bare (110) face of tungsten, H2O adsorbed on a full inhibitor layer of butanethiol (bound by BuSH → C4H9* + S* + ½ H2; 2.7 per nm²), simulation cell cross-section 1.48 nm² by r2SCAN+rVV10 (remark: includes a rearrangement of the surface) -> d$_{min}$(O_molecule–W_surface) 2.34 Å, total Bader charge of the adsorbed molecule -0.02 e